First-principles data

A Cl-for-O substitution (Cl_O) (next to 4 Mg and 2 Ni) in MgNiO₂ (Pmmm, orthorhombic) (1-in-24 replacement) was studied in mBEEF (remark: doubtful: it includes the strain energy of another functional's geometry), where its substitution energy equals 5.30 eV.
A Cu-for-Al substitution (Cu_Al) (6-fold site) in delta-Al₃Ni₂ (1-in-18 replacement) was studied in GGA-PBEsol (remark: doubtful), where its substitution energy equals 1.54 eV.
A N-for-O substitution (N_O) (next to 2 Te) in rubidium tellurate (I4/mmm, tetragonal) (1-in-20 replacement) was studied in SevenNet-0 (machine-learned potential), where its substitution energy equals 4.27 eV.
Within HSE06 hybrid DFT, a Cd-for-Ag substitution (Cd_Ag) (next to 4 Ag and 8 Al) in Ag₃Al₅ (P4̄m2, tetragonal) (1-in-12 replacement) is found to have a substitution energy of 0.37 eV.
Sn substituting for Nb in Mg2ScNbO6 (R3) (1 in 4) was studied in r2SCAN+D3(BJ), where its substitution energy equals 6.32 eV.
Within r2SCAN meta-GGA, W substituting for Ti (7-fold site) in Ti2PdNiSi4 (Pm) (1 in 8) is found to have a substitution energy of 2.17 eV.
Within GGA-PBEsol, a Cu-for-Mn substitution (Cu_Mn) in Hf₂MnB₂ (P4/mbm, tetragonal) (1-in-6 replacement) is found to have a substitution energy of 0.53 eV.
Within BEEF-vdW, Cu substituting for Cd (site 1 of 2) in Cd2Zn2Se3Te (R3m) (1 in 8) (remark: doubtful: it includes the strain energy of another functional's geometry) is found to have a substitution energy of 1.38 eV.
Si substituting for Mo in cubic perovskite BaMoO3 (Pm-3m) (1 in 8) was studied in PET-OMAD-S (machine-learned potential), where its substitution energy equals -0.61 eV.
Within HSE06 hybrid DFT, In substituting for Mg in Mg2HfPd9 (P4/mmm) (1 in 4) is found to have a substitution energy of -0.24 eV.
Within PET-OMat-S (machine-learned potential), an In-for-Mn substitution (In_Mn) in Heusler MnFe₂Si (1-in-8 replacement) is found to have a substitution energy of 2.36 eV.
Within GGA-PBEsol, a Ni-for-Ti substitution (Ni_Ti) in Ba₃HfTi₂O₉ (P3̄m1, trigonal) (1-in-4 replacement) is found to have a substitution energy of 8.24 eV.
Within HSE06 hybrid DFT, a Ta-for-W substitution (Ta_W) (site 1 of 3) in NbW₃Se₆Te₂ (Pm, monoclinic) (1-in-6 replacement) (remark: doubtful: it includes the strain energy of another functional's geometry) is found to have a substitution energy of -0.90 eV.
Within HSE06 hybrid DFT, a Sb-for-Bi substitution (Sb_Bi) in UBi₂O₆ (P3̄m1, trigonal) (1-in-8 replacement) (remark: doubtful: it includes the strain energy of another functional's geometry) is found to have a substitution energy of 0.31 eV.
Within GGA-PBEsol, Ga substituting for Ge (site 1 of 2) in SrLaRu2Ge2 (P4mm) (1 in 8) is found to have a substitution energy of 0.56 eV.
Within PET-OMAD-S (machine-learned potential), a P-for-Si substitution (P_Si) (site 4 of 9) in Sn₂GeSi₉ (Pmm2, orthorhombic) (1-in-36 replacement) is found to have a substitution energy of 0.22 eV.
Ag substituting for Au (site 3 of 3) in Ca2Au4Zn3Ga (C222) (1 in 12) was studied in r2SCAN+rVV10, where its substitution energy equals 0.97 eV.
A P-for-O substitution (P_O) in spinel nickel germanate (1-in-32 replacement) was studied in GGA-PBEsol, where its substitution energy equals 3.64 eV.
Pb substituting for Ti in TiPdTe4 (P-3m1) (1 in 4) was studied in HSE06 hybrid DFT (remark: doubtful: it includes the strain energy of another functional's geometry), where its substitution energy equals 2.10 eV.
Within SevenNet-l3i5 (machine-learned potential), a Ni-for-Rh substitution (Ni_Rh) (14-fold site) in Y₂Rh₅As₂ (P4/mmm, tetragonal) (1-in-20 replacement) is found to have a substitution energy of 0.54 eV.
Within HSE06 hybrid DFT, Cl substituting for O (next to 1 Ru) in layered perovskite Sr2RuO4 (I4/mmm) (1 in 20) is found to have a substitution energy of 0.77 eV.
Within r2SCAN-L, a P-for-Se substitution (P_Se) (site 1 of 3) in Nb₂W₂S₅Se₃ (P1, triclinic) (1-in-6 replacement) (remark: doubtful: it includes the strain energy of another functional's geometry) is found to have a substitution energy of 1.27 eV.
A Cl-for-Se substitution (Cl_Se) in CdZnSSe (Pmn2₁, orthorhombic) (1-in-8 replacement) was studied in r2SCAN+SOC (remark: doubtful: it includes the strain energy of another functional's geometry), where its substitution energy equals 1.11 eV.
Within OFR2, a Hf-for-Zr substitution (Hf_Zr) (site 4 of 4) in Zr₄VCN₄ (Cm, monoclinic) (1-in-12 replacement) (remark: doubtful: it includes the strain energy of another functional's geometry) is found to have a substitution energy of -0.03 eV.
A Mg-for-Pd substitution (Mg_Pd) in Pd₃In₇ (Im3̄m, cubic) (1-in-12 replacement) was studied in GGA-PBEsol, where its substitution energy equals 1.65 eV.
Within PET-OMat-S+D3(BJ) (machine-learned potential), a Bi-for-Ca substitution (Bi_Ca) in fluorite calcium fluoride (1-in-8 replacement) is found to have a substitution energy of 7.48 eV.
Within PET-OMat-S (machine-learned potential), a Ca-for-Mg substitution (Ca_Mg) in MgZrRhZn (F4̄3m, cubic) (1-in-8 replacement) is found to have a substitution energy of 0.83 eV.
A Nb-for-Ta substitution (Nb_Ta) in TiTaIr₂ (P4/mmm, tetragonal) (1-in-8 replacement) was studied in MACE-MPA-0 (machine-learned potential), where its substitution energy equals 0.05 eV.
Within MS0, a Co-for-Pd substitution (Co_Pd) in BaLaPd₂Ga₂ (P3̄m1, trigonal) (1-in-8 replacement) (remark: doubtful: it includes the strain energy of another functional's geometry) is found to have a substitution energy of 1.72 eV.
Within SevenNet-l3i5 (machine-learned potential), a Se-for-O substitution (Se_O) in Rb₂IrO₂F₄ (C2/m, monoclinic) (1-in-8 replacement) is found to have a substitution energy of 2.09 eV.
Within GGA-PBEsol, a Sb-for-Ti substitution (Sb_Ti) in KLaTi₂O₆ (P4/mmm, tetragonal) (1-in-8 replacement) (remark: doubtful: two programs disagree under PBEsol) is found to have a substitution energy of 6.10 eV.
A Sb-for-Pd substitution (Sb_Pd) in PdIn (Pm3̄m, cubic) (1-in-16 replacement) was studied in PET-OMat-S (machine-learned potential), where its substitution energy equals 2.31 eV.